Simulation summary

## tetragonal CsBH4S4 (space group I-4)
r²SCAN results
calculated band gap: 4.57 eV

## hexagonal BeRhLu (space group P63/mmc)
r²SCAN results
atomic volume: 16.5 A^3/atom

## K2YGaTe4 (space group P-1)
r²SCAN results
atomic volume: 36.3 A^3/atom

## orthorhombic CoRbO2 (space group Pna21)
r²SCAN+U results
magnetic moment: 0.00 Bohr magnetons per atom

## trigonal TiP2Se3S3 (space group P-3)
r²SCAN results
calculated band gap: 1.35 eV

## monoclinic MnNaP2O7 (space group C2)
r²SCAN+U results
magnetic moment: 0.00 Bohr magnetons per atom

## cubic Mg2Th (space group Fd-3m)
anisotropic Eliashberg theory in PBEsol results
anisotropic Eliashberg T_c: 1.4 K

## orthorhombic PtRb2SbAs (space group Pnma)
HSE06 results
calculated band gap: 1.68 eV